Simulation summary

Crystal & Symmetry & System & Functional & Remark & Substitution energy [eV] \\
\hline
β-TaNO & P2$_1$/c & Au$_\text{Ta}$ defect, 1 in 8 & DFT (PBEsol) & - & 10.21 \\
Mo3Ir & Pm-3n & Zn substituting for Mo, 1 in 24 & optPBE-vdW & - & 0.37 \\
Mo4S4Se3Te & P1 & As substituting for S (site 1 of 4), 1 in 8 & DFT-LDA & doubtful: it includes the strain energy of another functional's geometry & 1.62 \\
NiTa$_3$ & Pm-3n & Au$_\text{Ni}$ defect, 1 in 8 & DFT-LDA & doubtful: it includes the strain energy of another functional's geometry & 0.04 \\
antiperovskite AlTi$_3$C & - & Ta$_\text{Ti}$ defect, 1 in 24 & DFT (PBEsol) & - & 0.69 \\
alpha-Cr$_2$Ti & - & Nb$_\text{Ti}$ defect, 1 in 8 & r2SCAN meta-GGA & - & -0.02 \\
wurtzite-stannite Cu$_2$MgSiSe$_4$ & - & In$_\text{Si}$ defect, 1 in 4 & r2SCAN+rVV10 & - & 0.07 \\
hexagonal perovskite BaNiO3 & - & Sc_Ba center, substitution level 1/6 & DFT (PBEsol) & - & 0.10 \\
CuO & P4$_2$/mmc & Au$_\text{Cu}$ defect, 1 in 16 & BLYP & doubtful: it includes the strain energy of another functional's geometry & 1.44 \\
In$_2$PBi & I-42d & As$_\text{Bi}$ defect, 1 in 8 & vdW-DF-C09 & doubtful: it includes the strain energy of another functional's geometry & -0.44 \\
LN-type SnZnO$_3$ & - & Au$_\text{Sn}$ defect, 1 in 8 & DFT-LDA & doubtful: it includes the strain energy of another functional's geometry & 6.57 \\
AgSO$_4$ & P-1 & Cl$_\text{S}$ defect, 1 in 6 & r2SCAN meta-GGA & doubtful & 6.20 \\
PdCu6 & R-3m & Pt substituting for Cu (site 3 of 3), 1 in 24 & PET-OMat-S (machine-learned potential) & - & -0.52 \\
SnCdCu$_2$S$_3$Se & Cm & Sb$_\text{Sn}$ defect, 1 in 4 & r2SCAN+D3(BJ) & - & 1.45 \\
FeMnCs$_2$C$_6$N$_6$ & I4/mmm & P$_\text{C}$ defect, 1 in 12 & r2SCAN meta-GGA & doubtful: it includes the strain energy of another functional's geometry & 0.80 \\
AlB$_2$ & P6/mmm & F$_\text{B}$ defect, 1 in 36 & HSE06 hybrid DFT & doubtful & 1.54 \\